HSE06 gives RbKZn2BiAs (#156) a calculated Eg (with SOC) of 0.00 eV.
r2SCAN+U gives SrNiCmO4 (#107) a calculated Eg (with SOC) of 0.00 eV.
HSE06 predicts that TlCu2SeS2 (Cc) has a calculated Eg (with SOC) of 0.00 eV.
r2SCAN predicts that WCr4Ru (#216) has a calculated Eg (with SOC) of 0.00 eV.
r2SCAN gives In3Ga2Bi (#224) a calculated Eg (with SOC) of 0.00 eV.
r2SCAN+rVV10 predicts that Y8SnBi3Te4 (#166) has a calculated Eg (with SOC) of 0.00 eV.
HSE06 predicts that GaZrTe (#129) has a calculated Eg (with SOC) of 0.00 eV.
HSE06 gives SrIn2Ge2 (P-3m1) a calculated Eg (with SOC) of 0.00 eV.
r2SCAN predicts that Pt3CuAs8 (#148) has a calculated Eg (with SOC) of 0.00 eV.
r2SCAN+rVV10 gives Tl2AuSnI6 (#146) a calculated Eg (with SOC) of 0.00 eV.
r2SCAN predicts that EuAlSn (#194) has a calculated Eg (with SOC) of 0.00 eV.
r2SCAN+U gives Cs5U2F12 (C2/m) a calculated Eg (with SOC) of 0.00 eV.
r2SCAN gives Sc10Ge3Sb3 (#189) a calculated Eg (with SOC) of 0.00 eV.
HSE06 gives Li4ErTm3Te8 (#166) (remark: 4f levels left out) a calculated Eg (with SOC) of 1.30 eV.
r2SCAN+rVV10 gives CaAu2Bi2 (#11) a calculated Eg (with SOC) of 0.00 eV.
r2SCAN predicts that Ca2Ir (#140) has a calculated Eg (with SOC) of 0.00 eV.
HSE06 predicts that TlCuScS3 (#11) has a calculated Eg (with SOC) of 0.00 eV.
HSE06 gives Ba2In2Sb3 (#12) a calculated Eg (with SOC) of 0.00 eV.
r2SCAN predicts that Hf3Pd2CuZn3 (#189) has a calculated Eg (with SOC) of 0.00 eV.
HSE06 predicts that Mg5Bi2 (#15) has a calculated Eg (with SOC) of 0.00 eV.
HSE06 predicts that ScPt5P (#123) has a calculated Eg (with SOC) of 0.00 eV.
r2SCAN gives CaPt2Si2 (#139) a calculated Eg (with SOC) of 0.00 eV.
HSE06 predicts that LaPtSb (#194) has a calculated Eg (with SOC) of 0.00 eV.
r2SCAN predicts that CaBiTiO5 (#14) has a calculated Eg (with SOC) of 0.00 eV.